First-principles data

According to ωB97M-V//ωB97X-D3(BJ), the gas-phase dissociation nBu⁺ (rearranged) → 1-C4H8 + H⁺ (parent molecule: butyl radical) (remark: not checked against measurements) has a D(0 K) of 7.90 eV.
According to DFT (r2SCAN), Cl substituting for Sc at the Σ5 (310)[001] symmetric tilt grain boundary in L1_2-Al3Sc (substituted for Sc where the boundary is most open, one solute atom per 1.06 nm² of grain boundary) (remark: not checked against measurements; the solute relaxes over 1 Å off that site) has a solute segregation energy, referenced to a substitutional site in bulk Al3Sc (negative values favour segregation) of -1.81 eV.
At the DFT (r2SCAN) level, an In atom (neighbours O at 2.07, 2.13, 2.13 and 2.18 Å; nearest metal Ga at 2.95 Å; 1.92 Å from the defect) at an O vacancy (charge +1; the missing O was bonded to 2 In and 1 Ga; nearest metals Ga at 1.7 Å, In at 1.9 Å, In at 2.7 Å, Ga at 3.1 Å and Ga at 3.2 Å) in amorphous In-Ga oxide (In:Ga = 1:1) (remark: a learned potential made the glass; this form is never the stable one in HSE06) shows a s-projected atomic spin population (PAW sphere) of 0.044 electrons, a p-electron spin moment of the atom within its PAW sphere of 0.047 electrons and a net spin of d character in the atom's projector augmented-wave sphere of 0.014 electrons.
At the r2SCAN+rVV10 level, single iron adatom on suspended monolayer MoSe2 (1H polytype) without defects (remark: not checked against measurements) shows a permeation barrier across the sheet, referenced to the landing site of 0.90 eV.
According to r2SCAN+rVV10, free-standing SnO2 in the rutile structure (P42/mnm, (110) slab, thickness = 4 cation layers) (under -2% biaxial strain, clean surfaces) (remark: this method missed its lab check) has a Δd_1,2/d_bulk (cation layers counted from the surface, average of both surfaces) of 0.9 % and a Δd_2,3/d_bulk (cation layers counted from the surface, average of both surfaces) of 0.1 %.
At the PBEsol on r2SCAN+rVV10 geometries level, an unsupported (010) nanosheet comprising 6 cationic layers of m-Hf0.5Zr0.5O2 (P21/c) (ordering: alternating Hf/Zr planes, added O (as peroxide): 2 per face per cell, cell area: 27 Å²) (remark: not checked against measurements) shows a surface energy (mean of both faces, relative to the crystal and free O2 at 0 K) of 1.28 J m⁻², an energy with respect to the bulk monoclinic (P21/c) phase and isolated O2 at 0 K of 355.1 meV per cation, an adsorption energy per O atom as peroxide, relative to the bare film and O2 (negative if favorable) of -0.092 eV and an absolute difference in E_vac between the top and bottom surfaces of 0.03 eV.
According to DFT (r2SCAN), Mg_Ga-B_Ga in hexagonal gallium nitride (charge -1, C1 symmetry, local vibrational mode: the highest of 8) has a harmonic vibrational frequency of 804 1/cm, a mode wavenumber in the harmonic approximation (defect B as B-10 rather than B-11) of 825 1/cm and a harmonic wavenumber after ¹⁴N → ¹⁵N isotope substitution at an N site 1.59 Å from the defect B atom of 801 1/cm.
At the DFT (r2SCAN) level, C bound to the Ti vacancy in titanium monosilicide (TiSi) (space group Pnma) (2 Si and 3 Ti around the carbon atom) (remark: rough, from a coarse k-mesh) shows a trace of the relaxation volume tensor of 2.8 Å3.
According to CCSD(T)//ωB97X-D3(BJ), the exchange reaction GeCl4(g) + BH3(g) → GeHCl3(g) + BH2Cl(g) (remark: not checked against measurements; its basis overbinds saddles with such heavy atoms, so the barrier is probably too low) has a 298 K activation enthalpy for the singlet channel measured from the separated-reactant asymptote of 51.2 kJ/mol.
At the non-spin-polarized r2SCAN+rVV10//rev-vdW-DF2 in VASP level, the reaction Ta(N(CH3)2)(NH)* → Ta(NH)* + N(CH3)2* on ε-TaN(10-11) (remark: the same calculation in rev-vdW-DF2 missed its lab check; these minima needn't be the lowest) shows a forward reaction barrier relative to the local minimum directly before the TS of 0.811 eV and a reverse reaction barrier, E_b,rev, from the minimum reached by downhill relaxation from the TS to the product side of 0.341 eV.
According to rev-vdW-DF2, adsorbed CH2CHCH2O on Rh(111) has a minimum adsorbate–surface C–Rh distance of 2.16 angstrom, a minimum adsorbate–surface O–Rh distance of 2.10 angstrom, a r_max(C–H), adsorbate-internal bonds of 1.10 angstrom, a longest C–C bond in the adsorbed species of 1.51 angstrom and a C–O bond length in the adsorbate of 1.44 angstrom.
According to r2SCAN ΔSCF on HSE06 geometries, an O atom (bonded to 2 Si at 1.62 to 1.65 Å with an angle of 140°; 3.3 Å from the defect's centre; 1.0 Å into the amorphous SiO2 from the Si/SiO2 interface at the channel's lower face) at a Si dangling bond (backed by three Si) (charge 0; spin moment 1 μB; 0.7 Å into the Si from the Si/SiO2 interface at the channel's lower face) in a stack of HfO2/SiO2 (Al-doped) on Si(001) (remark: atoms' shifts narrowly missed their lab check; one small model of the interface; the mean of any spin-split line) has a XPS binding-energy shift of O 1s from the same atom's defect-free value of -0.03 eV.
According to RPBE, F* on clean NiAl(110) (adsorbate loading of 1.08 per nm²) (remark: the same calculation in r2SCAN+rVV10 missed its lab check) has a binding energy to the surface (negative if bound) of -4.48 eV and an adsorption energy referenced to half a gas-phase F2 molecule of -3.49 eV.
According to DFT (r2SCAN), Si3Ge in the P-4m2 structure with 0.694% substitution of Si by As (2.5×10²⁰ cm⁻³) (ordered alloy, periodic array of neutral dopants, site beside 2 Si and 2 Ge, at the undoped r2SCAN lattice, site symmetry mm2) (remark: not checked against measurements; another form is close in energy, and other methods may prefer it) has a SOC correction to E_F − E_C in a rigid-band model of the pristine host at equal electron density of 0.000 eV.
According to DFT (r2SCAN), polar orthorhombic (Pca21) HfO2 with Lu on 3.12% of the cation sites and Ta on 3.12% of the cation sites (stress-free, one quasi-random Hf30LuTaO64 cell, single domain, axis 1 the long one and 3 along the polarization as counted from fluorite) (remark: not checked against measurements) has a piezoelectric strain coefficient d33 of -1.5 pm/V, a piezoelectric strain coefficient d31 of -4.0 pm/V, a piezoelectric strain coefficient d32 of -1.7 pm/V, a piezoelectric strain coefficient d15 of -3.3 pm/V, a piezoelectric strain coefficient d24 of 6.7 pm/V and a thin-film piezoelectric coefficient d33,f along c, substrate-clamped of -3.16 pm/V.
At the PBEsol on rescaled r2SCAN geometries level, O trapped at a vacancy of Ti in TiSi2 (space group Fddd) (remark: not checked against measurements) shows a log₁₀(N_vac/N_host) for a trapped O fraction of 0.5 at T = 100 °C of -20.9, a log₁₀(N_vac/N_host) for a trapped O fraction of 0.5 at T = 400 °C of -11.8 and a log₁₀(N_vac/N_host) for a trapped O fraction of 0.5 at T = 800 °C of -7.6.